the gas-phase dissociation TaCl4(OCH2CF3) → TaCl3(OCH2CF3) + Cl by r2SCAN-D4//ωB97X-D3(BJ) (remark: not checked against measurements) => dissociation energy at 0 K 4.00 eV
gas-phase dissociation GaCl3(NMe3)⁻ → GaCl2(NMe3) + Cl⁻ by ωB97M-V//ωB97X-D3(BJ) (remark: not checked against measurements) => D(0 K) 1.48 eV